First-principles data

We ran r2SCAN+rVV10, with faces that a learned potential relaxed and DFT didn't on Sr(OH)2·2H2O (space group Cm) and found that its energy of formation of a 5 nm nanocrystal based on surface slabs optimised with an ML potential instead of DFT is -1.445 eV per atom.

We ran rev-vdW-DF2 on Lu2SbSe3I3 (space group Cm) and found that its calculated E_g^dir is 1.80 eV.

When Sr2BiI (space group R-3m) is calculated with hybrid DFT (HSE06), the calculated E_gap is 1.56 eV.

We ran DFT (r2SCAN) on LaGdPdTe3 (space group Cmcm) and found that its total magnetic moment per atom is 1.17 Bohr magnetons per atom.